{"compound": "Mo self-diffusion along the Σ3 (111)[1-10] symmetric tilt grain boundary in bcc Mo", "method": "PBEsol", "remark": "the same calculation in r2SCAN missed its lab check", "activation energy including any defect formation (along [1-10]) [eV]": 1.58, "activation energy including any defect formation (along [11-2]) [eV]": 1.58, "activation energy in the easiest direction minus the bulk's [eV]": -2.64}
{"compound": "Ta diffusion in bulk hcp Ru", "method": "PBEsol", "remark": "the same calculation in r2SCAN missed its lab check", "activation energy including any defect formation [eV]": 5.36}
{"compound": "Ni diffusion along the Σ5 (001) twist grain boundary in fcc Cu", "method": "r2SCAN", "remark": "this method missed its lab check; may depend on the cell's width", "activation energy including any defect formation (along [310]) [eV]": 1.00, "activation energy including any defect formation (along [-130]) [eV]": 1.00, "activation energy in the easiest direction minus the bulk's [eV]": -1.28, "activation energy in the easiest direction minus the bulk's, plus the segregation energy [eV]": -1.27}
{"compound": "Al self-diffusion along the Σ11 (332)[1-10] symmetric tilt grain boundary in fcc Al", "method": "r2SCAN", "remark": "this method missed its lab check", "activation energy including any defect formation (along [1-10]) [eV]": 0.93, "activation energy including any defect formation (along [11-3]) [eV]": 1.24}
{"compound": "bulk diffusion of Ni in fcc Ag", "method": "r2SCAN", "remark": "this method missed its lab check", "activation energy including any defect formation [eV]": 1.64}
{"compound": "carbon grain-boundary diffusion along the CSL Σ5 (310)[001] symmetric tilt boundary in face-centred cubic rhodium", "method": "r2SCAN", "remark": "this method missed its lab check", "activation energy including any defect formation (along [001]) [eV]": 0.76, "activation energy including any defect formation (along [1-30]) [eV]": 0.94, "activation energy in the easiest direction minus the bulk's [eV]": -0.86, "activation energy in the easiest direction minus the bulk's, plus the segregation energy [eV]": -1.72}